Calculated properties

We ran r2SCAN+U on Gd5V2O12 (C2) (at 600 K) and found that its 50% quantile of the κL-weighted phonon frequency distribution for a 100 nm grain size is 64 1/cm and its 90% quantile of the κL-weighted phonon frequency distribution for a 100 nm grain size is 197 1/cm. We ran r²SCAN on ZnCo2Te4 (Fd-3m) (at 600 K) and found that its 50% quantile of the κL-weighted phonon frequency distribution for a 100 nm grain size is 49 1/cm and its 90% quantile of the κL-weighted phonon frequency distribution for a 100 nm grain size is 109 1/cm. When Mg6Sn2Ge (Immm) (at 600 K) is calculated with r²SCAN, the 50% quantile of the κL-weighted phonon frequency distribution for a 100 nm grain size is 66 1/cm and the 90% quantile of the κL-weighted phonon frequency distribution for a 100 nm grain size is 203 1/cm. We ran r²SCAN on the magnesium gallium aluminum sulfide MgGaAlS4 (I-4) (at 300 K) and found that its 50% quantile of the κL-weighted phonon frequency distribution for a 100 nm grain size is 70 1/cm and its 90% quantile of the κL-weighted phonon frequency distribution for a 100 nm grain size is 144 1/cm. We ran r2SCAN+rVV10 on the barium lanthanum sulfide BaLa2S4 (I-42d) (at 600 K) and found that its 50% quantile of the κL-weighted phonon frequency distribution for a 100 nm grain size is 45 1/cm and its 90% quantile of the κL-weighted phonon frequency distribution for a 100 nm grain size is 113 1/cm. We ran r2SCAN+U on CoSb2O4 (P42/m) (at 300 K) and found that its 50% quantile of the κL-weighted phonon frequency distribution for a 100 nm grain size is 52 1/cm and its 90% quantile of the κL-weighted phonon frequency distribution for a 100 nm grain size is 255 1/cm. When Mg2Ga2Se4S (P-3m1) (at 600 K) is calculated with r2SCAN+rVV10, the 50% quantile of the κL-weighted phonon frequency distribution for a 100 nm grain size is 62 1/cm and the 90% quantile of the κL-weighted phonon frequency distribution for a 100 nm grain size is 115 1/cm. We ran r²SCAN on the calcium rhodium tin oxide Ca2RhSnO6 (P21/c) (at 300 K) and found that its 50% quantile of the κL-weighted phonon frequency distribution for a 100 nm grain size is 95 1/cm and its 90% quantile of the κL-weighted phonon frequency distribution for a 100 nm grain size is 240 1/cm. We ran r²SCAN on GaF3 (R-3c) (at 300 K) and found that its 50% quantile of the κL-weighted phonon frequency distribution for a 100 nm grain size is 97 1/cm and its 90% quantile of the κL-weighted phonon frequency distribution for a 100 nm grain size is 284 1/cm. When double perovskite YNMO (at 300 K) is calculated with r2SCAN+U, the 50% quantile of the κL-weighted phonon frequency distribution for a 100 nm grain size is 91 1/cm and the 90% quantile of the κL-weighted phonon frequency distribution for a 100 nm grain size is 252 1/cm. When magnesium tin nitride (Pna21) (at 300 K) is calculated with r²SCAN, the 50% quantile of the κL-weighted phonon frequency distribution for a 100 nm grain size is 96 1/cm and the 90% quantile of the κL-weighted phonon frequency distribution for a 100 nm grain size is 251 1/cm. We ran r2SCAN+rVV10 on BaSrGaGeN (P21/m) (at 300 K) and found that its 50% quantile of the κL-weighted phonon frequency distribution for a 100 nm grain size is 57 1/cm and its 90% quantile of the κL-weighted phonon frequency distribution for a 100 nm grain size is 115 1/cm. When the titanium tin sulfide TiSnS3 (Pnma) (at 300 K) is calculated with r2SCAN+rVV10, the 50% quantile of the κL-weighted phonon frequency distribution for a 100 nm grain size is 62 1/cm and the 90% quantile of the κL-weighted phonon frequency distribution for a 100 nm grain size is 170 1/cm. When perovskite LaZrO2N (at 300 K) is calculated with r²SCAN, the 50% quantile of the κL-weighted phonon frequency distribution for a 100 nm grain size is 85 1/cm and the 90% quantile of the κL-weighted phonon frequency distribution for a 100 nm grain size is 341 1/cm. We ran r2SCAN+U on ordered Ba0.5Sr0.5MnO3 (P63/mmc) (at 600 K) and found that its 50% quantile of the κL-weighted phonon frequency distribution for a 100 nm grain size is 103 1/cm and its 90% quantile of the κL-weighted phonon frequency distribution for a 100 nm grain size is 418 1/cm. When Ag2GaSbS4 (Pmn21) (at 300 K) is calculated with r²SCAN, the 50% quantile of the κL-weighted phonon frequency distribution for a 100 nm grain size is 28 1/cm and the 90% quantile of the κL-weighted phonon frequency distribution for a 100 nm grain size is 139 1/cm.